Simulation summary

Formula	System	Theory	Remark	Result
Si(100)-(2×1):F with one F per dimer atom	etch step (*O)(*Si)(*SiF)SiF + HF(g) → (*Si)(*SiF)SiF2···*OH (HF adding across the Si-O back bond; O inserted in one of its back bonds), supercell cross-section 1.18 nm²	r2SCAN+rVV10	-	Si-F distance at the transition state (a bond that the reaction forms) 1.93 Å; O-H distance at the transition state (a bond that the reaction forms) 1.15 Å; F-H distance at the transition state (a bond that the reaction breaks) 1.24 Å; lower bound on the transition state's imaginary frequency 763 cm-1
α-cristobalite SiO2(101) with 4.9 single silanols per nm²	etch step (*NH)2(*O)SiF + HF(g) + HF(g) → (*NH)(*O)SiF2···*NH2 + HF(g) (HF adding across the Si-N back bond, with a second HF as the proton's relay; NH in place of two of the site's O neighbours), 1.63 nm² cell	r2SCAN+rVV10	the saddle covers only a later part of the step	Si-F distance at the transition state (a bond that the reaction forms) 2.32 Å; F-H distance at the transition state (a bond that the reaction forms) 1.16 Å; N-H distance at the transition state (a bond that the reaction forms) 1.06 Å; F-H distance at the transition state (a bond that the reaction breaks, shorter of two) 1.12 Å; F-H distance at the transition state (a bond that the reaction breaks, longer of two) 1.64 Å; lower bound on the transition state's imaginary frequency 163 cm-1